First-principles data

B3LYP-D4/C-PCM with 12 explicit outer waters run on [Mn(C6H4O2)(OH)(H2O)3]- in aqueous media, octahedral, sextet, ligand bound by 2 phenolic O; ligand, in any protonation state: catecholate finished: average bond distance between Mn and the ligand's phenolic O = 2.170 angstrom, mean Mn–OH bond distance = 2.108 angstrom, average Mn–OH₂ bond length = 2.326 angstrom, number of hydrogen bonds accepted from the solute by outer-shell water molecules = 6, number of hydrogen bonds accepted from outer-sphere water molecules = 9